Simulation summary

Task: estimate the HSE06 result for Sn3TiO8 (Immm).
Answer: harmonic average of the effective mass of holes over crystal directions 1.514 m₀ and ΔE_mix vs. P42/mnm SnO2 and P42/mnm TiO2 24.59 meV atom⁻¹

Q: What does r²SCAN give for AgNaF2 (R-3m) (remark: doubtful)?
A: The harmonic average of the effective mass of holes over crystal directions is 1.453 m₀.

Q: What does PBEsol give for Ca2Hg2Zn3S7 (Cm)?
A: The harmonic average of the effective mass of holes over crystal directions is 0.487 m₀.

Q: What does BEEF-vdW give for Bi2AuRb2Cs3 (R-3m) (remark: doubtful)?
A: The harmonic average of the effective mass of holes over crystal directions is 1.098 m₀.

Task: estimate the PBEsol result for Hf2PbSrO6 (Cm).
Answer: harmonic average of the effective mass of holes over crystal directions 1.640 m₀ and ΔE_mix vs. Ima2 PbHfO3 and Ima2 SrHfO3 3.861 meV atom⁻¹

Task: estimate the r²SCAN result for Cs2Se3 (Cmc21).
Answer: harmonic average of the effective mass of holes over crystal directions 2.459 m₀

Q: What does PBEsol give for AgYSr2Se4 (P2/m)?
A: The harmonic average of the effective mass of holes over crystal directions is 0.449 m₀, the Hill-averaged shear modulus GH is 25.22 GPa, the E_VRH is 65.75 GPa, the frequency of the highest optical mode at Γ in the computed cell is 194.9 cm^-1, the Hill-averaged Poisson ratio is 0.303 and the polycrystalline P-wave velocity is 4.056 km s⁻¹.

Q: What does r2SCAN+D3(BJ) give for a sheet of Sb2S2Te (R3m) (2 layers)?
A: The harmonic average of the effective mass of holes over crystal directions is 0.720 m₀.

Q: What does MS-B86bl give for Cd3Pb4Te3Se4 (Cm) (remark: doubtful: the gap is so narrow that the bands may be inverted)?
A: The harmonic average of the effective mass of holes over crystal directions is 0.202 m₀.

Q: What does r2SCAN+D3(BJ) give for a two-dimensional crystal of ThSrBr6 (Pmma) (2 layers)?
A: The harmonic average of the effective mass of holes over crystal directions is 1.115 m₀.

Task: estimate the rVV10 result for a sheet of CrAlSe3 (P21/m) (1 layer).
Answer: harmonic average of the effective mass of holes over crystal directions 0.857 m₀ and maximum atom-resolved spin moment 2.937 μ_B

Task: estimate the LDA result for SnSrF6 (Fm-3m) (remark: doubtful).
Answer: harmonic average of the effective mass of holes over crystal directions 5.850 m₀

Q: What does r²SCAN give for Cs2HfCl5I (I4mm)?
A: The harmonic average of the effective mass of holes over crystal directions is 1.035 m₀, the Hill-averaged shear modulus GH is 6.22 GPa, the E_VRH is 15.73 GPa, the single-crystal elastic constant C11 is 20.63 GPa, the single-crystal elastic constant C12 is 5.77 GPa and the single-crystal elastic constant C13 is 8.13 GPa.

Q: What does r²SCAN give for ordered LuTa0.5Nb0.5O4 (C2)?
A: The harmonic average of the effective mass of holes over crystal directions is 1.800 m₀ and the ΔE_mix vs. C2/c LuTaO4 and C2/c LuNbO4 is 0.264 meV atom⁻¹.

Task: estimate the HSE06 result for MgZn3S2Te2 (Pm).
Answer: harmonic average of the effective mass of holes over crystal directions 0.381 m₀

Task: estimate the M06-SX result for AgCuBeCl4 (I-4).
Answer: harmonic average of the effective mass of holes over crystal directions 1.804 m₀ and ΔE_mix vs. I-42m BeCu2Cl4 and I-42m BeAg2Cl4 0.775 meV atom⁻¹

Task: estimate the LDA result for In6AlGa3P10 (C2).
Answer: harmonic average of the effective mass of holes over crystal directions 0.155 m₀

Task: estimate the vdW-DF result for Al2BPAs2 (P3m1).
Answer: harmonic average of the effective mass of holes over crystal directions 0.269 m₀

Task: estimate the HSE06 result for TlKTe2 (I4/mcm).
Answer: harmonic average of the effective mass of holes over crystal directions 0.631 m₀

Task: estimate the LAK result for Ag3Sc3Te2Se4 (C2/m).
Answer: harmonic average of the effective mass of holes over crystal directions 0.309 m₀

Task: estimate the r²SCAN result for B4CO4 (I-4).
Answer: harmonic average of the effective mass of holes over crystal directions 1.694 m₀

Q: What does r2SCAN+D4 give for a two-dimensional crystal of LiCN4H2O (P-1) (1 layer) (remark: doubtful)?
A: The harmonic average of the effective mass of holes over crystal directions is 7.136 m₀.

Q: What does LDA give for ordered Sb2Te0.5Se2.5 (Cm) (remark: doubtful: the gap is so narrow that the bands may be inverted)?
A: The harmonic average of the effective mass of holes over crystal directions is 0.174 m₀.

Q: What does r²SCAN give for Ga2TeSe4 (I4/m)?
A: The harmonic average of the effective mass of holes over crystal directions is 1.020 m₀, the Hill-averaged shear modulus GH is 21.25 GPa, the E_VRH is 48.33 GPa, the single-crystal elastic constant C11 is 50.08 GPa, the single-crystal elastic constant C12 is -6.69 GPa and the single-crystal elastic constant C13 is 11.09 GPa.